First-principles data

Calculations on SnSiN$_2$O (Cc) with MACE-MPA-0 (machine-learned potential) yield a bulk modulus B$_0$ of 70 GPa.